Calculated properties

zinc blende indium antimonide in F$\bar{4}$3m, neutral vacancy on the Sb sublattice ($\mathrm{V_{Sb}}$), supercell size: 32 atoms by LDA → mean outward shift of the defect site's first shell of neighbours -0.547 Å, largest shift of a host atom 0.547 Å
TiP$_{2}$S$_{6}$ in Fdd2, neutral vacancy on the Ti sublattice ($\mathrm{V_{Ti}}$), supercell size: 36 atoms by r²SCAN → mean outward shift of the defect site's first shell of neighbours -0.103 Å, largest shift of a host atom 1.333 Å
Hf$_{3}$S$_{5}$Se in P3m1, neutral vacancy on the S sublattice ($\mathrm{V_{S}}$) (site 2 of 5), supercell size: 36 atoms by r²SCAN+D3(BJ) → mean outward shift of the defect site's first shell of neighbours 0.072 Å, largest shift of a host atom 0.073 Å
ordered Cd$_{0.5}$Zn$_{0.5}$S in P3m1, neutral vacancy on the S sublattice ($\mathrm{V_{S}}$) (next to 3 Cd and 1 Zn), supercell size: 36 atoms by PBEsol → mean outward shift of the defect site's first shell of neighbours -0.282 Å, largest shift of a host atom 0.575 Å
MoGeSi in I4mm, neutral Ge antisite on the Si site ($\mathrm{Ge_{Si}}$), supercell size: 27 atoms by PBE → mean outward shift of the defect site's first shell of neighbours 0.021 Å, largest shift of a host atom 0.028 Å
ScInAlN$_{3}$ in P3m1, neutral vacancy on the N sublattice ($\mathrm{V_{N}}$) (next to 3 In and 3 Sc), -1.5% biaxial strain in the (0001) plane, 24-atom supercell by PBEsol → mean outward shift of the defect site's first shell of neighbours 0.000 Å, largest shift of a host atom 0.050 Å
Tl$_{3}$SbS$_{3}$ in R3m, neutral vacancy on the Tl sublattice ($\mathrm{V_{Tl}}$), supercell size: 28 atoms by r²SCAN → mean outward shift of the defect site's first shell of neighbours 0.129 Å, largest shift of a host atom 0.232 Å
ordered Sn$_{0.5}$Si$_{0.5}$O$_{2}$ in P$\bar{4}$2$_{1}$m, neutral vacancy on the O sublattice ($\mathrm{V_{O}}$) (3-fold site), supercell size: 24 atoms by PBEsol → mean outward shift of the defect site's first shell of neighbours -0.033 Å, largest shift of a host atom 0.586 Å
Li2PdIn in F-43m, neutral Li-on-Pd antisite, 32-atom cell by PBE → mean outward shift of the defect site's first shell of neighbours 0.037 Å, largest shift of a host atom 0.044 Å
ordered In$_{0.5}$Ga$_{0.5}$S in P$\bar{6}$m2, neutral vacancy on the In sublattice ($\mathrm{V_{In}}$), supercell size: 32 atoms by PBE+D3(BJ) → mean outward shift of the defect site's first shell of neighbours -0.380 Å, largest shift of a host atom 1.632 Å
MgZn5O6 in P3m1, neutral O vacancy (site 4 of 6), 36-atom cell by PBE → mean outward shift of the defect site's first shell of neighbours -0.198 Å, largest shift of a host atom 0.278 Å
ordered Sc$_{0.125}$Ga$_{0.125}$Al$_{0.75}$N in C2/m, neutral vacancy on the Al sublattice ($\mathrm{V_{Al}}$) (site 2 of 3), supercell size: 48 atoms by PBEsol → mean outward shift of the defect site's first shell of neighbours 0.132 Å, largest shift of a host atom 0.163 Å
B$_{5}$N$_{2}$P$_{2}$As in Cm, neutral vacancy on the B sublattice ($\mathrm{V_{B}}$) (site 2 of 5), supercell size: 40 atoms by PBE (remark: doubtful: the result may have an error that comes from the set-up or the analysis) → mean outward shift of the defect site's first shell of neighbours 0.223 Å
In$_{3}$PAsSb in P3m1, neutral vacancy on the As sublattice ($\mathrm{V_{As}}$), supercell size: 24 atoms by PBEsol → mean outward shift of the defect site's first shell of neighbours -0.381 Å, largest shift of a host atom 1.319 Å
Cu$_{2}$CdSiSe$_{4}$ in I$\bar{4}$, neutral vacancy on the Cd sublattice ($\mathrm{V_{Cd}}$), supercell size: 32 atoms by PBEsol → mean outward shift of the defect site's first shell of neighbours -0.246 Å, largest shift of a host atom 0.247 Å
TaNb5C2N4 in P1, neutral Nb vacancy (site 3 of 5), 24-atom cell by PBEsol → mean outward shift of the defect site's first shell of neighbours 0.079 Å, largest shift of a host atom 0.122 Å
NbMo3S7Se in P3m1, neutral Nb-on-Mo antisite (site 2 of 3), 36-atom cell by PBE+D3(BJ) → mean outward shift of the defect site's first shell of neighbours 0.034 Å, largest shift of a host atom 0.041 Å
Ti$_{2}$CN in R$\bar{3}$m, neutral vacancy on the Ti sublattice ($\mathrm{V_{Ti}}$) (next to 3 C and 3 N), supercell size: 32 atoms by PBEsol → mean outward shift of the defect site's first shell of neighbours 0.062 Å, largest shift of a host atom 0.100 Å
Si$_{2}$GeN$_{4}$ in P2$_{1}$/m, neutral vacancy on the N sublattice ($\mathrm{V_{N}}$) (site 4 of 4), supercell size: 28 atoms by LDA → mean outward shift of the defect site's first shell of neighbours -0.104 Å, largest shift of a host atom 0.225 Å
rutile-type chromium dioxide, neutral vacancy on the Cr sublattice ($\mathrm{V_{Cr}}$), supercell size: 24 atoms by r²SCAN → mean outward shift of the defect site's first shell of neighbours 0.158 Å, largest shift of a host atom 0.217 Å
ordered In$_{0.5}$Ga$_{0.25}$Al$_{0.25}$P in R3m, neutral vacancy on the P sublattice ($\mathrm{V_{P}}$) (next to 1 Ga and 3 In), supercell size: 32 atoms by PBE → mean outward shift of the defect site's first shell of neighbours -0.142 Å, largest shift of a host atom 0.263 Å
IrMoO$_{5}$ in Amm2, neutral vacancy on the Ir sublattice ($\mathrm{V_{Ir}}$), +1.2% biaxial epitaxial strain on (001) (ordered-phase indexing), 28-atom simulation cell by PBEsol → mean outward shift of the defect site's first shell of neighbours 0.114 Å, largest shift of a host atom 0.205 Å
Mg2CdZn2O5 in Cm, neutral O vacancy (next to 4 Mg), 30-atom cell by PBE → mean outward shift of the defect site's first shell of neighbours 0.071 Å, largest shift of a host atom 0.076 Å
PbGe$_{11}$ in P3m1, neutral vacancy on the Ge sublattice ($\mathrm{V_{Ge}}$) (site 3 of 11), supercell size: 48 atoms by r²SCAN → mean outward shift of the defect site's first shell of neighbours -0.611 Å, largest shift of a host atom 2.361 Å